Computed values

1. TaInCd2O6 (space group R3, #146): LDA (remark: doubtful: it includes the strain energy of another functional's geometry) E_form -2.14 eV/atom
2. C8H9NSe (space group P-1): r2SCAN+rVV10 (remark: doubtful: it includes the strain energy of another functional's geometry) E_form -0.05 eV/atom
3. ZnMgTe2O8 (space group P2, #3): rSCAN E_form -1.60 eV/atom
4. CuTaTe5 (space group Cmcm, #63): r2SCAN+rVV10 E_form -0.22 eV/atom
5. CaPb2B2Se6 (space group C2/m, #12): PET-OMat-S (machine-learned potential) E_form -0.51 eV/atom
6. In5N2Sb3 (space group Cm, #8): PET-MAD-S 1.6 (machine-learned potential) E_form 0.06 eV/atom
7. lead metatantalate (space group P-31m, #162): rMS-RPBEl (remark: doubtful: it includes the strain energy of another functional's geometry) E_form -2.32 eV/atom
8. PdAgZnAl (space group P-43m): MACE-MPA-0 (machine-learned potential) E_form -0.40 eV/atom
9. TlYB2O6 (space group R-3, #148): PBEsol E_form -2.40 eV/atom
10. NiCoFeMn (space group R3m, #160): PBEsol E_form 0.05 eV/atom
11. Ga2B4N3P3 (space group P3m1, #156): GAM E_form 0.05 eV/atom
12. InZn8 (space group I4/mmm, #139): PET-OMat-S (machine-learned potential) E_form 0.05 eV/atom